| crystal | case | functional | remark | segregation energy with the solute's ground-state site in bulk CoSi2 taken as zero (negative when bound) [eV] |
|---|---|---|---|---|
| interstitial O at the asymmetric 61.9° grain boundary (1 -5 5)/(-7 -1 1) (Σ17) in fluorite CoSi2 | site ranked 55 of 77 from the most stable by a learned potential, 0.99 solute atoms per nm² | RPBE | not checked against measurements; may depend on the cell's size | 0.34 |